Simulation summary

(100)-oriented ZrS surface (P4/nmm), 5.4 Å slab by MS1 (remark: doubtful: the cell's symmetry or starting geometry may have kept it from a lower structure) → vacuum work function 3.42 eV
(101̄0)-oriented Al₃PdIr₂Zr₃ surface (P6̄2m), 6.2 Å slab by r2SCAN → vacuum work function 3.72 eV
LaCo2P2 (P4/nmm), (100) surface, 6.0 Å film by SOGGA (remark: doubtful) → vacuum work function 3.67 eV
(101̄0)-oriented PbCuY surface (P6₃mc), 3.9 Å slab by HSE03 → vacuum work function 3.97 eV
Ti2IrGe2 (P4/mnc), (101) surface, 9.6 Å film by TASK → vacuum work function 4.29 eV
(001)-oriented AlGa₂ surface (P4/mmm), 6.1 Å slab by PBEsol → vacuum work function 4.58 eV
VFe2Pt3, (110) film, about 8 Å thick ({110} on the underlying tetragonal axes), with Co for the outermost Fe by r2SCAN (remark: doubtful) → vacuum work function 4.80 eV
(010)-oriented IrP₂ surface (P2₁/c), 8.7 Å slab by PBEsol → vacuum work function 5.17 eV